r2SCAN+D3(BJ) gives V5S4Se6 (P3m1) (-3.6% uniaxial strain along [1-100]) a mean transverse strain of 0.834 %.

r²SCAN gives Ta3WTi2C6 (P-3m1) (ε_[11-20] = +1%, uniaxial) a mean transverse strain of -0.233 %.

r²SCAN predicts that Ti2Rh (I4/mmm) (ε_[001] = -3%, uniaxial) has a mean transverse strain of 0.892 %.

HSE gives Ga2S3 (I41md) (ε_[001] = +1%, uniaxial) a mean transverse strain of 0.049 %.

r²SCAN gives Cd2ZnS2Te (P3m1) (ε_[1-100] = -0.75%, uniaxial) a mean transverse strain of 0.244 %.

r²SCAN gives Hf6RhPb2 (P-62m) (ε_[0001] = +1%, uniaxial) a mean transverse strain of -0.340 %.

HSE predicts that ilmenite-type MgGeO3 (ε_[1-100] = -1.5%, uniaxial) has a mean transverse strain of 0.409 %.

r²SCAN gives SrNiCuSi (P63mc) (ε_[11-20] = +1.6%, uniaxial) a mean transverse strain of -0.401 %.

r2SCAN+rVV10 gives Ag2MoBr6 (R-3) (ε_[11-20] = -0.5%, uniaxial) a mean transverse strain of 0.191 %.

r²SCAN predicts that tetragonal Mo2B (I4/mcm) (+1% uniaxial strain along [001]) has a mean transverse strain of -0.300 %.

GGA-PBEsol gives Eu2O2Se (P-3m1) (ε_[11-20] = +1.5%, uniaxial) a mean transverse strain of -0.497 %.

r²SCAN predicts that V2Pd3 (I4/mmm) (+3% uniaxial strain along [110]) has a mean transverse strain of -1.136 %.